We ran PBEsol on a single Rh atom adsorbed at the B step edge (triangular microfacet) of Pt(111) (remark: the same calculation in r2SCAN+rVV10 missed its lab check on barriers; functionals disagree on its spin) and found that its energy barrier for adatom hops across the upper terrace is 0.257 eV, its diffusion barrier for hopping along the lower step edge is 0.579 eV, its Ea for step descent by hopping (initial state at the upper step edge) is 0.742 eV, its excess energy of the hop-down transition state over the terrace-hop transition state is 0.291 eV, its descent saddle-point energy for the exchange mechanism, relative to the upper-edge adsorption site is 0.573 eV and its Schwoebel barrier for exchange at the step edge (descent saddle less terrace saddle) is 0.122 eV.